{"compound": "InGeO3", "space_group": "P-31m", "method": "rVV10", "minimum optical phonon frequency ω_min at the Γ point (imaginary modes negative) [cm⁻¹]": 71.85, "average lattice thermal conductivity at 300 K [W m⁻¹ K⁻¹]": 17.05, "phonon thermal conductivity κph in the plane normal to c at 300 K [W m⁻¹ K⁻¹]": 18.93, "κl,avg (300 K, no isotope scattering) [W m⁻¹ K⁻¹]": 17.19}
{"compound": "CuCdSn2Sb4", "space_group": "I-4", "method": "PET-OMat-S (machine-learned potential)", "minimum optical phonon frequency ω_min at the Γ point (imaginary modes negative) [cm⁻¹]": 35.34}
{"compound": "CsBrCl2 (cesium dichlorobromide)", "space_group": "R-3m", "method": "LDA", "minimum optical phonon frequency ω_min at the Γ point (imaginary modes negative) [cm⁻¹]": 68.82, "one-third of the trace of the high-frequency dielectric tensor": 3.809, "static refractive index n(0) averaged over directions": 1.952, "birefringence (ne − no)": 0.627}
{"compound": "CsAg2TlCl4", "space_group": "P2/m", "method": "r²SCAN", "minimum optical phonon frequency ω_min at the Γ point (imaginary modes negative) [cm⁻¹]": 18.78, "one-third of the trace of the high-frequency dielectric tensor": 3.802, "static refractive index n(0) averaged over directions": 1.950}
{"compound": "AlB2N2P", "space_group": "I-4m2", "method": "PET-OMat-S (machine-learned potential)", "minimum optical phonon frequency ω_min at the Γ point (imaginary modes negative) [cm⁻¹]": 288.3, "average lattice thermal conductivity at 300 K [W m⁻¹ K⁻¹]": 40.92, "phonon thermal conductivity κph in the plane normal to c at 300 K [W m⁻¹ K⁻¹]": 45.19, "c-axis phonon thermal conductivity κph at T = 300 K [W m⁻¹ K⁻¹]": 32.38, "κl,avg (300 K, no isotope scattering) [W m⁻¹ K⁻¹]": 41.79}
{"compound": "Hf4CuGaC2", "space_group": "P-6m2", "method": "SevenNet-0 (machine-learned potential)", "minimum optical phonon frequency ω_min at the Γ point (imaginary modes negative) [cm⁻¹]": 38.31}
{"compound": "Ti3Ru5", "space_group": "P-6m2", "method": "GGA-PBEsol", "minimum optical phonon frequency ω_min at the Γ point (imaginary modes negative) [cm⁻¹]": -91.40}
{"compound": "Cs2RbWF6", "space_group": "Fm-3m", "method": "r²SCAN", "minimum optical phonon frequency ω_min at the Γ point (imaginary modes negative) [cm⁻¹]": -85.64}
{"compound": "Be4TeO7", "space_group": "F-43m", "method": "GGA-PBEsol", "minimum optical phonon frequency ω_min at the Γ point (imaginary modes negative) [cm⁻¹]": 161.7, "average lattice thermal conductivity at 300 K [W m⁻¹ K⁻¹]": 61.38, "κl,avg (300 K, no isotope scattering) [W m⁻¹ K⁻¹]": 64.65}
{"compound": "Ta2Li", "space_group": "P21/m", "system": "at 20 GPa", "method": "r²SCAN", "minimum optical phonon frequency ω_min at the Γ point (imaginary modes negative) [cm⁻¹]": 66.83}
{"compound": "ScInTe3", "space_group": "P21/m", "method": "GGA-PBEsol", "minimum optical phonon frequency ω_min at the Γ point (imaginary modes negative) [cm⁻¹]": 23.58}
{"compound": "Ba2GaNbO6", "space_group": "Fm-3m", "system": "+1.5% biaxial strain in the (111) plane", "method": "GGA-PBEsol", "minimum optical phonon frequency ω_min at the Γ point (imaginary modes negative) [cm⁻¹]": 115.8, "one-third of the trace of the high-frequency dielectric tensor": 5.161, "static refractive index n(0) averaged over directions": 2.272, "birefringence (ne − no)": -0.013}
{"compound": "Ga2Al2AsSb3", "space_group": "P3m1", "method": "GGA-PBEsol", "minimum optical phonon frequency ω_min at the Γ point (imaginary modes negative) [cm⁻¹]": 38.10, "phonon thermal conductivity κph in the plane normal to c at 300 K [W m⁻¹ K⁻¹]": 18.39}
{"compound": "InAl3PSb3", "space_group": "R3m", "method": "GGA-PBEsol", "minimum optical phonon frequency ω_min at the Γ point (imaginary modes negative) [cm⁻¹]": 51.64}
{"compound": "B3As2Sb", "space_group": "P-4m2", "system": "on the lattice of B3P2Sb", "method": "HSE", "minimum optical phonon frequency ω_min at the Γ point (imaginary modes negative) [cm⁻¹]": 99.72}
{"compound": "BaCo2Si2", "space_group": "I4/mmm", "method": "GGA-PBEsol", "minimum optical phonon frequency ω_min at the Γ point (imaginary modes negative) [cm⁻¹]": 119.5, "ρab (phonon-limited, 300 K) [micro-ohm cm]": 26.61, "ρc (phonon-limited, 300 K) [micro-ohm cm]": 13.05, "λe-ph": 0.175, "300 K electron mean free path [nm]": 12.72}
{"compound": "MgCdZn2O4", "space_group": "Cmmm", "system": "+2.25% shear strain between [010] and [001]", "method": "N12", "minimum optical phonon frequency ω_min at the Γ point (imaginary modes negative) [cm⁻¹]": -40.38}
{"compound": "LiCuC2", "space_group": "P4/mmm", "method": "rev-vdW-DF2", "minimum optical phonon frequency ω_min at the Γ point (imaginary modes negative) [cm⁻¹]": 177.8}
{"compound": "rock salt potassium fluoride", "system": "+1.6% biaxial strain in the (111) plane", "method": "GGA-PBEsol", "minimum optical phonon frequency ω_min at the Γ point (imaginary modes negative) [cm⁻¹]": 172.5}
{"compound": "PbSnSSe", "space_group": "P2/m", "system": "-1% uniaxial strain along [100]", "method": "GAM", "minimum optical phonon frequency ω_min at the Γ point (imaginary modes negative) [cm⁻¹]": -101.9}
{"compound": "Ba2SrMn2O8", "space_group": "R-3m", "system": "+1.5% biaxial strain in the (0001) plane, other dimensions held", "method": "MACE-MPA-0 (machine-learned potential)", "minimum optical phonon frequency ω_min at the Γ point (imaginary modes negative) [cm⁻¹]": -79.08}
{"compound": "YNiSb", "space_group": "P63/mmc", "method": "GGA-PBEsol", "minimum optical phonon frequency ω_min at the Γ point (imaginary modes negative) [cm⁻¹]": -81.04}
{"compound": "WCo2Cu", "space_group": "I4/mmm", "system": "on the lattice of WRh2Cu", "method": "HSE", "remark": "doubtful", "minimum optical phonon frequency ω_min at the Γ point (imaginary modes negative) [cm⁻¹]": 134.0}
{"compound": "ordered Sn0.5Ge0.5Se2", "space_group": "C2/m", "system": "-1.5% biaxial strain in the (100) plane", "method": "r2SCAN+D3(BJ)", "minimum optical phonon frequency ω_min at the Γ point (imaginary modes negative) [cm⁻¹]": 71.18}